Computed values

| formula | system | theory | remark | ΔGRC relative to isolated reactants (T = 25 °C) [kJ/mol] | free energy of activation from the separated reactants to the first transition state at 25 °C (Sn–F bond formation with 2 hydrogen transfers) [kJ/mol] | Gibbs free energy of the intermediate (bond intact, new non-water ligand on the metal) relative to the separated reactants at 25 °C [kJ/mol] | Gibbs energy ΔG of the post-reactive complex relative to the reactants at infinite separation (25 °C) [kJ/mol] |
|---|---|---|---|---|---|---|---|
| Sn–N bond scission by HF(aq) in the SnF₃-NHSn(OH)₃ cluster model of an oxidized Sn nitride surface | 3 additional explicit water molecules, 1 M etchant, pathway in which the metal first binds the incoming group | r²SCAN-D4/SMD//B3LYP-D4 | this method missed its lab check; includes the metal's uptake of water; the metal may hold too few waters; forms with a further bridge, which can be much lower, were left out | -170.9 | -106.4 | -209.3 | -218.5 |